First-principles data

Q: What does ωB97X-D3(BJ) give for the saddle point for the gas-phase RhH(PF3)4 + HCl → RhCl(PF3)4 + H2 protonolysis reaction (via the spin-singlet route)?
A: The Rh-H distance (breaking bond) is 1.77 Å, the Rh-H Mayer bond order (breaking bond) is 0.46, the H-Cl distance (breaking bond) is 1.79 Å, the H-Cl Mayer bond order (breaking bond) is 0.27, the Rh-Cl distance (forming bond) is 3.28 Å and the Rh-Cl Mayer bond order (forming bond) is 0.14.